Calculated properties

crystal & space group & system & functional & remark & result \\
\hline
ZrO$_{2}$ in the polar orthorhombic (Pca2₁) phase with anion-site N (3.12%) and compensating vacancies on 1.56% of the O sites & - & (111) film, +2% biaxial, Zr$_{32}$O$_{61}$N$_{2}$ cell, uniform reversal (polar and spacer layers interchange) & r2SCAN meta-GGA & not checked against measurements & activation barrier for ferroelectric switching 34.5 meV per formula unit; energy offset of the reversed-polarization state from the starting state, without dopant migration 25.2 meV per formula unit; P$_{sp}$ (half the switching charge along c) 42.6 μC/cm² \\
amorphous oxide of In and Ga in the atomic ratio 1:1 & - & O atom (bonded to 2 In and 2 Ga at 1.88 to 2.35 Å), melt-quench model no. 6, without defects & HSE06 on r2SCAN geometries & such values missed their lab check; a learned potential made the glass & nuclear quadrupole coupling constant C_Q of ¹⁷O -2.19 MHz \\
a single Mg adatom on Pt(100) & - & - & transition-state theory on RPBE with r2SCAN+rVV10's prefactor & the same calculation in r2SCAN+rVV10 missed its lab check on barriers; the prefactor is assumed, and may be tenfold off & single-path rate of place exchange between adatom and surface atom at 25 °C 1.2 s⁻¹; single-path rate of place exchange between adatom and surface atom at 100 °C 430 s⁻¹; single-path rate of place exchange between adatom and surface atom at 250 °C 340000 s⁻¹; single-path rate of place exchange between adatom and surface atom at 400 °C 1.4e+07 s⁻¹ \\
non-crystalline Zn$_{2}$SiO$_{4}$ & - & reaction Zn-O + HF → Zn-F + H-O of one molecule with one Zn-O bond, one typical reaction site, bond length 2.05 Å, first shell of the attacked Zn: 4 O, of the leaving O: 1 Si and 2 Zn at 104° and 116° to the bond & transition-state theory on r2SCAN+rVV10 & not checked against measurements; a learned potential made the glass; other bonds change too; may be several orders of magnitude too high; the search is unsure in glasses with a metal; rough, as the saddle's unstable mode wasn't resolved; no tunnelling or back reaction & log10 rate coefficient (s⁻¹, molecule already at the bond, 25 °C) -6.2; lg r at 25 °C (reaction frequency r per bond in s⁻¹, gas uptake equilibrated at 1 bar) -8.5 \\
amorphous oxide of In and Ga in the atomic ratio 1:2 & - & In atom (bonded to 5 O at 2.10 to 2.26 Å), melt-quench model no. 8, without defects & r2SCAN meta-GGA & such values missed their lab check, which had only other elements; a learned potential made the glass & ¹¹⁵In quadrupole coupling C_Q (eQV_zz/h) 151 MHz; EFG asymmetry parameter η 0.84 \\
gaseous Pt(MeCp)Me2(NH2) & - & name: amidodimethyl(methylcyclopentadienyl)platinum & ωB97M-V//ωB97X-D3(BJ) & - & C 2p character of the excess-electron orbital in the rearranged anion 87 %; Pt 5d character of the excess-electron orbital in the rearranged anion 7 %; r.m.s. radius of the captured electron's orbital in the anion after structural rearrangement 2.0 angstrom \\
initially clean diamond(100)-(2×1) with symmetric dimers after adsorption of 7.9 Cl atoms per nm² & - & reaction 1/2 Cl2(g) → Cl(surface), surface area of 1.01 nm² per cell & r2SCAN+rVV10 & this method missed its lab check on metals; r2SCAN+rVV10's magnetism here may be an artefact & ΔE$_{r}$ averaged over coverage from 0 to this value -2.17 eV; average ΔE of reaction over the coverage range from 4.0 per nm² to the present coverage -2.07 eV \\
the gas-phase protolysis B(CH3)2(OH) + H2O → B(CH3)(OH)2 + CH4 & - & - & ωB97X-D3(BJ) & - & entropy of activation at 298 K with respect to the free reactants (singlet channel, 1 bar standard state) -156.8 J/(mol K); ΔZPVE from the separated reactants to the singlet TS 0.2 kJ/mol \\
Ru solute at the Σ13(431)[$\bar{1}$11] symmetric tilt grain boundary of fcc Cu & - & areal solute density 1.02 atoms/nm² & r2SCAN meta-GGA & this method missed its lab check & minimum segregation energy over all sites, relative to the most stable bulk Cu site (negative if bound) -0.12 eV \\
gas-phase dissociative electron attachment e⁻ + Sc(tBu)Cl2 → Sc(tBu)Cl⁻ (rearranged) + Cl & - & - & PBE0-D3(BJ)//ωB97X-D3(BJ) & not checked against measurements & thermochemical threshold E$_{th}$(0 K) 4.44 eV \\
near-interface V_O, SiO$_{2}$ on Si-strained Si$_{0.75}$Ge$_{0.25}$(001) & - & 5.7 Å into the amorphous SiO2 from interface 1, total charge 0, reaction: Si-Si + HF → Si-F + H-Si & HSE06 hybrid DFT & one path at one site in one model; an end point may not be fully relaxed; not checked against measurements & saddle-point energy relative to the neutral site and HF at infinite separation 1.46 eV; E$_{FS}$ − E(site⁰) − E(HF, gas) -2.41 eV \\
gas-phase oxidative addition Ir(EtCp) + GeH4 → IrH(EtCp)(GeH3) & - & - & r2SCAN-D4//ωB97X-D3(BJ) & the same calculation in ωB97M-V missed its lab check on transition metals' reaction enthalpies; strong spin-orbit coupling is left out & enthalpy of reaction at 298 K -307.6 kJ/mol \\
ordered Mg$_{0.5}$Zn$_{0.5}$O & Pmc2$_{1}$, orthorhombic & point defect Ce$_{Zn}$, ordered alloy, at the chemical-potential limit that minimizes the defect formation energy, μ_Ce = -4.6 eV and μ_Zn = 0 eV referenced to the elements & r2SCAN with HSE06 band edges & the host itself is unstable; the chemical potentials are unsure; not checked against measurements & E$_{f}$(q = +1, E$_{F}$ = E$_{VBM}$) -1.23 eV \\
α-quartz SiO2(0001) with 9.7 geminal silanols per nm² & - & etch step (*O)2SiF(OH) + HF(g) + NH3(g) → (*O)SiF2(OH) + *OH + NH3(g) (HF breaking the Si-O back bond, with NH3 as the proton's relay), 1.44 nm² cell & transition-state theory on HSE06-D3(BJ)//r2SCAN+rVV10 & r2SCAN+rVV10 missed its lab check on barriers & base-10 logarithm of the forward rate constant in s⁻¹ at 25 °C, with the adsorbed state as the initial state -8.6; base-10 logarithm of the forward rate constant in s⁻¹ at 250 °C, with the adsorbed state as the initial state 0.5; base-10 logarithm of the forward rate constant in s⁻¹ at 600 °C, with the adsorbed state as the initial state 5.4 \\
Cu2Al3 & P-3m1 & free-standing 1.84 nm thick (10-10) film, 16 atomic layers, both faces Al-terminated & RPBE on rescaled r2SCAN geometries & - & density of states at the Fermi level 0.374 states/(eV atom) \\
gaseous Se(OH) & - & name: hydroxoselenium & G0W0@ωB97X-D3(BJ)//ωB97X-D3(BJ) & not checked against measurements & electron binding energy of occupied level 7, numbered downward from the highest with degenerate levels taken together 17.0 eV; electron binding energy of occupied level 8, numbered downward from the highest with degenerate levels taken together 17.3 eV; electron binding energy of occupied level 9, numbered downward from the highest with degenerate levels taken together 21.5 eV; electron binding energy of occupied level 10, numbered downward from the highest with degenerate levels taken together 22.4 eV; electron binding energy of occupied level 11, numbered downward from the highest with degenerate levels taken together 32.3 eV \\
SiO$_{2}$ on (001) silicon (model 2) & - & Si dangling bond (backed by three Si, a model of the Pb1 centre) near the interface, 1.1 Å into the Si from interface 2, total charge 0, reaction: Si• + H2O → Si-OH + H & r2SCAN+rVV10 & one path at one site in one model; the released atom ends up bonded, not free; not checked against measurements & initial-state energy on the reaction path, measured from the bare neutral dangling bond and isolated H$_{2}$O -0.21 eV; transition-state energy, E$_{TS}$, with the bare neutral dangling bond and H$_{2}$O in the gas phase as the energy zero 0.62 eV; final-state energy, E$_{FS}$, with the bare neutral dangling bond and H$_{2}$O in the gas phase as the energy zero -0.09 eV \\
amorphous mixed oxide of indium, gallium and zinc in the atomic proportions 3:2:1 & - & O atom (bonded to 1 In and 2 Ga; 3.94 Å from the defect) at interstitial H (charge -1; as H on metal; nearest metals Ga at 1.5 Å, In at 2.3 Å, Ga at 3.4 Å, Ga at 3.7 Å and Zn at 3.8 Å) & r2SCAN meta-GGA & not checked against measurements; a learned potential made the glass; usually not the lowest form at this charge; includes a lasting rearrangement of the glass; without the cell's charged background, about 0.2 eV higher per unit of positive charge; with the core hole its sign may differ & ΔE$_{B}$(O 1s, initial state) with respect to the pristine-film O average -0.08 eV; initial-state contribution to the O 1s binding energy shift, referenced to the same atom with no defect present -0.03 eV \\
the aqueous oxidation of the Si-Si bond of SiH(OH)2-SiH3 (a cluster model of silicon) by H2O2 with HCl & - & 3 further explicit waters, etchant at 1 mol/L, its parts already together, multistep oxidation & PBE0-D3(BJ)/SMD//B3LYP-D4 & this method missed its lab check & ΔG of the reactant complex vs. separated reactants (25 °C) 2.6 kJ/mol; first transition-state Gibbs energy referenced to infinitely separated reactants (silicon–oxygen bond formation and 2 hydrogen transfers, 25 °C) 52.7 kJ/mol; relative Gibbs energy of the intermediate adduct (25 °C, separated reactants taken as zero) 39.3 kJ/mol; ΔG‡ of TS2 for Si–O formation with Si–Si cleavage, O–O cleavage and H transfer at 25 °C, measured from the separated reactants 75.2 kJ/mol; ΔG$_{PC}$ relative to isolated reactants (T = 25 °C) -527.3 kJ/mol \\
H_i defect in amorphous In-Al-Zn oxide, cation ratio In:Al:Zn = 3:1:2 & - & N = 154 atoms, sample 4, E$_{F}$ − E$_{CBM}$ = 0, with respect to ½H$_{2}$ & r2SCAN meta-GGA & a learned potential made the glass; not checked against measurements & formation energy at the most stable site in charge state +1 -1.39 eV; formation energy at the energetically preferred site for net charge -1, taking only the hydride form for the -1 state 0.85 eV \\
h-boron nitride & - & point defect Be$_{B}$, at the measured lattice, charge -1, atom: B with 3 N at 1.40 to 1.47 Å, 2.5 Å from the defect & HSE06 ΔSCF on r2SCAN geometries & such values missed their lab check, which had only other elements & B 1s core-level shift relative to the perfect crystal -1.43 eV \\
amorphous mixed oxide of indium, gallium and zinc in the atomic proportions 1:1:4 & - & In atom (bonded to 4 O and 1 H; to 4 O without the defect; 2.06 Å from the defect) at interstitial H (charge -1; as H on metal; nearest metals In at 1.8 Å, In at 2.1 Å, Zn at 2.2 Å, Zn at 2.4 Å and Zn at 3.2 Å) & HSE06 on r2SCAN geometries & such values missed their lab check, which had only other elements; a learned potential made the glass; usually not the lowest form at this charge & ¹¹⁵In quadrupole coupling C_Q (eQV_zz/h) -148 MHz \\
hydroxylated monoclinic HfO$_{2}$ (001) with a bridging OH density of 7.6 nm⁻² & - & reaction O-H* + O-Mg(C5H5)* → (O)2Mg* + CpH (later ligand exchange; following O-H* + MgCp2 → O-Mg(C5H5)* + CpH; the grafted Mg is bonded to two O and one OH of the surface), in-plane supercell area of 1.06 nm² & RPBE//r2SCAN+rVV10 & r2SCAN+rVV10 missed its lab check on barriers; the path ends above the lowest product, and the step's own rise may be far lower & overall barrier height including desorption, max(E$_{j}$ − E$_{i}$) over all states i and later states j 1.55 eV \\
fluorite calcium fluoride & - & (F$_{i}$ + F$_{i}$) complex, ground-state configuration in each charge state & DD-r2SCAN & the spin is unsure; the supercell may bias an open shell's anisotropy; not checked against measurements & lowest (most negative or least positive) strain derivative of the formation energy among defect orientations, (001) biaxial tension, charge state +1, Fermi level at the valence band maximum -156 meV/%; largest (most positive) strain derivative of the formation energy among defect orientations, (001) biaxial tension, charge state +1, Fermi level at the valence band maximum -148 meV/%; dE_f/dε for uniaxial stress ∥ [110] (ε > 0 in tension, q = +1, E$_{F}$ = E$_{VBM}$, min. over orientations) -58 meV/%; formation energy change per unit tensile strain under [110] uniaxial stress, highest value over orientations, q = +1, E$_{F}$ at the valence band maximum -24 meV/% \\
ordered Hf$_{0.5}$Zr$_{0.5}$O$_{2}$ & Pc, monoclinic & (Sr$_{Hf}$ + Ti$_{Hf}$) complex, polar orthorhombic phase, Hf and Zr in alternate (001) planes, charge -1, spin 1/2, about C1 symmetry, nucleus: Ti with 6 O at 1.77 to 2.22 Å, part of the defect, 3.87 Å from the atom with the most spin & r2SCAN on HSE06 geometries & transition-metal guests' couplings missed their lab check; this charge is never the stable one; in a test radical the isotropic part was over 25% off the all-electron value & ⁴⁷Ti isotropic hyperfine coupling constant 0.03 MHz; dipolar hyperfine constant T for ⁴⁷Ti (A∥ = a$_{iso}$ + 2T) -0.05 MHz \\
CoCp(CO)2 adsorbed on hydroxylated β-Ga2O3(010), with 5.8 terminal OH and 5.8 bridging OH per nm² & - & coverage 0.73 per nm², intact & r2SCAN+rVV10 & - & deformation energy of the substrate 0.10 eV; adsorbate contribution to the deformation energy 0.01 eV; interaction energy between the deformed adsorbate and the deformed surface -0.96 eV; non-local dispersion part of the adsorption energy -0.51 eV \\
amorphous mixed oxide of indium, gallium and zinc in the atomic proportions 3:1:1 & - & O atom (bonded to 3 In and 1 Zn; 3.09 Å from the defect) at an O vacancy holding one H (charge +1; as H on metal; the missing O was bonded to 3 In and 1 Zn; nearest metals In at 2.1 Å, In at 2.2 Å, Zn at 2.6 Å, In at 2.7 Å and Zn at 2.9 Å) & LAK on r2SCAN geometries & such values missed their lab check; a learned potential made the glass & nuclear quadrupole coupling constant C_Q of ¹⁷O 1.44 MHz \\
Al on Ga's site near the interface of amorphous Al2O3 on amorphous InGaZnO4 & - & 2.2 Å into the amorphous InGaZnO4 from interface 1, at a site bonded to 5 O & TASK & one site in one model; shallow levels aren't counted; includes a wider rearrangement of the stack & thermodynamically stable charge state with E$_{F}$ at the valence band maximum of amorphous InGaZnO$_{4}$ 2 e; q(E$_{F}$ = E$_{CBM}$), a-InGaZnO$_{4}$ 0.00 e \\
gaseous SnMe2I2 & - & name: diiododimethyltin & binary-encounter-Bethe (BEB) theory on G0W0 levels//ωB97X-D3(BJ) & not checked against measurements & electron-impact ionisation rate coefficient for Maxwellian electrons at kT = 2 eV 1.1e-15 m³/s; electron-impact ionisation rate coefficient for Maxwellian electrons at kT = 3 eV 7.6e-15 m³/s; electron-impact ionisation rate coefficient for Maxwellian electrons at kT = 5 eV 4.3e-14 m³/s; electron-impact ionisation rate coefficient for Maxwellian electrons at kT = 10 eV 1.9e-13 m³/s \\
amorphous oxide of In and Zn in the atomic ratio 2:1 & - & O atom (bonded to 1 In and 3 Zn; 3.41 Å from the defect) at interstitial H (charge -1; as H on metal; nearest metals Zn at 1.7 Å, In at 1.9 Å, In at 2.7 Å, In at 3.1 Å and In at 3.2 Å) & r2SCAN meta-GGA & not checked against measurements; a learned potential made the glass; usually not the lowest form at this charge; without the cell's charged background, about 0.2 eV higher per unit of positive charge; with the core hole its sign may differ & ΔE$_{B}$(O 1s, initial state) with respect to the pristine-film O average -0.27 eV; initial-state contribution to the O 1s binding energy shift, referenced to the same atom with no defect present 0.07 eV \\
SiF$_{3}$-Ge(GeH$_{3}$)$_{3}$ + H$_{2}$O$_{2}$ intermediate of aqueous Si-Ge bond oxidation (cluster model of SiGe) & - & 3 further explicit waters, etchant at 1 mol/L, multistep oxidation; at this point: adduct & B3LYP-D4/C-PCM & - & d(Si–Ge) for the bond to the leaving group 2.409 angstrom; silicon–oxygen distance in the new bond 1.799 angstrom; angle of the new bond relative to the bond to the leaving group 86 degrees \\
monoclinic zirconia & P2$_{1}$/c, monoclinic & (Mg$_{Zr}$ + Ta$_{Zr}$) complex, charge 0, spin 1/2, about C1 symmetry, nucleus: O with 1 Mg at 2.18 Å and 2 Zr at 2.20 to 2.26 Å, with the most spin & r2SCAN on HSE06 geometries & this charge is never the stable one; in a test radical the isotropic part was over 25% off the all-electron value & a$_{iso}$(¹⁷O) -90.9 MHz; anisotropic ¹⁷O hyperfine coupling constant b (A∥ = a + 2b) -118 MHz \\